Task: estimate the PBEsol result for Cs3RbBi4H4 (P1, triclinic).
Answer: ΔE_mix vs. C2/m CsBiH and C2/m RbBiH 0.614 meV per atom